Simulation summary

hybrid DFT (HSE06) gives a slab cut parallel to the (0001) plane of Au3Cu (~12 Å thick ({0001} of the parent hexagonal lattice), outermost Au replaced by Pd) a N(E) within ~0.2 eV of EF of 0.330 states/eV per atom.

vdW-DF3-opt2 predicts that Cr4NiV5 (P4/mmm, no. 123) has a N(E) within ~0.2 eV of EF of 1.052 states/eV per atom.

HSE12s predicts that the (11-20) surface plane of Ge4NiPd2 (R-3m, no. 166) (3.9 Å thick film) has a N(E) within ~0.2 eV of EF of 0.335 states/eV per atom.

optB88-vdW predicts that SrZnGa (Imm2) has a N(E) within ~0.2 eV of EF of 0.450 states/eV per atom.